When a neutral I vacancy (next to 3 In, 1 Rb and 2 Tl) in RbTlIn2I4 in P2/m (32-atom cell, from the pure elements) is calculated with r²SCAN, the formation energy is 2.9 eV. When the Cl_S defect (site 2 of 10) in triclinic CuZn₃InS₅ in P1, no. 1 (x_Cl = 5%) is calculated with HSE, the calculated largest energy gap near the Fermi level is 0.960 eV, the calculated energy gap between occupied and unoccupied states is 0.701 eV, the total spin magnetic moment of the cell is 1 μB and the maximum local spin moment is 0.272 μB. We ran GGA-PBEsol on the Re_Ta defect in orthorhombic Ta₂O₅ (tantalum pentoxide) in Cmmm, no. 65 (sublattice concentration 1/8) (remark: doubtful) and found that its substitutional energy is 5.4 eV. When tetragonal Hf₂ZrTi₇Zn₁₀ in I4mm, no. 107 is calculated with HSE, the DOS within ~0.4 eV of E_F is 0.371 states/eV per atom. When a (001)-cut slab of WMoIrAg (film thickness ~10 Å, plane indexed on the ordered lattice, Ta replacing the outermost Mo atoms) is calculated with rev-vdW-DF2, the work function φ is 4.2 eV. When the Hf_Nb defect (14-fold site) in orthorhombic Nb₃N in Pnma, no. 62 (sublattice concentration 1/24) is calculated with r2SCAN+SOC, the DOS within ~0.4 eV of E_F is 0.497 states/eV per atom. We ran OFR2 on the (010) face of orthorhombic Sr₂PdO₄ in Pbam, no. 55 (4.9 Å slab) and found that its conduction band minimum below the vacuum level is 2.6 eV. When SrCaPtAl in R3m is calculated with MACE-MPA-0 (machine-learned potential), the E_form is -0.7 eV per atom. When the (112̄0) face of rhombohedral SrAu₃ in R3̄m, no. 166 (4.7 Å slab) is calculated with r²SCAN, the mean nearest-neighbour distance is 2.841 Å, the slab thickness between the outermost nuclei is 2.801 Å and the minimum interatomic distance is 2.765 Å. When tetragonal Rb₂TiF₅ in P4/mmm, no. 123 is calculated with HSE, the maximum local spin moment is 0.905 μB. We ran r2SCAN+rVV10 on the (100) face of tetragonal Pt₄Ag in I4/m, no. 87 (9.4 Å slab) and found that its surface energy γ is 2.4 J/m². When the (112̄0) face of trigonal ordered In₀.₇₅Al₀.₂₅Sb in P3m1, no. 156 (11.3 Å slab) is calculated with HSE, the VBM depth below vacuum is 5.1 eV. We ran r²SCAN on the neutral V_Sc defect in tetragonal Y₅ScAl₄ in P4/mmm, no. 123 (calculated in a cell of 40 atoms) (remark: doubtful: the result may have an error that comes from the set-up or the analysis) and found that its average outward relaxation of the first-neighbor shell around the defect is -0.062 Å. We ran GGA-PBEsol on the (100) face of tetragonal CuGa₂AsTe₂ in I4̄m2, no. 119 (8.3 Å slab) and found that its conduction band minimum below the vacuum level is 4.1 eV. When a neutral In vacancy (site 4 of 7) in In7P3As4 in R3m (42-atom cell) is calculated with DFT-LDA (remark: doubtful: the moment doesn't fit the electron count, so bands are partly filled on this k-mesh), the calculated energy gap between occupied and unoccupied states is 0.000 eV. We ran optB88-vdW on Sr3Pd4Bi2Sb2 in P-3m1 and found that its DOS within ~0.4 eV of E_F is 0.360 states/eV per atom. When the (0001) face of hexagonal Ag₃ZnIn₃ in P6₃/mmc, no. 194 (6.7 Å slab) is calculated with HISS, the work function φ is 4.2 eV. We ran GGA-PBEsol on the (11-20) surface of V3AgS6 in R-3 (10.9 Å film) and found that its mean nearest-neighbour distance is 2.257 Å, its slab thickness between the outermost nuclei is 10.40 Å and its minimum interatomic distance is 2.167 Å. We ran HSE on Hg substituting for In in V4InC2Sb in P-6m2 (1 in 4) and found that its DOS within ~0.4 eV of E_F is 0.504 states/eV per atom. When the neutral Ga_Si defect (site 2 of 2) in rhombohedral CuGaSi₂O₆ in R3, no. 146 (calculated in a cell of 40 atoms) is calculated with HSE, the calculated largest energy gap near the Fermi level is 1.892 eV, the calculated energy gap between occupied and unoccupied states is 0.233 eV, the total spin magnetic moment of the cell is 1 μB and the maximum local spin moment is 0.282 μB. When orthorhombic TiSiGe in Fdd2, no. 43 is calculated with AM05 (remark: doubtful: it includes the strain energy of another functional's geometry), the ΔH_mix relative to TiSi₂ (Fddd) and TiGe₂ (Fddd) is 23.68 meV/atom. When the (100) face of orthorhombic BeZnS₂ in Pna2₁, no. 33 (15.5 Å slab) is calculated with HISS (remark: doubtful: it includes the strain energy of another functional's geometry), the surface energy γ is 0.5 J/m². When the neutral Hᵢ defect in tetragonal Mg₄AlSn in P4/mmm, no. 123 (pure-element reservoirs, 24-atom supercell) is calculated with r²SCAN, the formation energy is 0.0 eV. When the (110) face of tetragonal Co₅Si in P4/mmm, no. 123 (9.1 Å slab) is calculated with GGA-PBEsol, the surface energy γ is 2.5 J/m².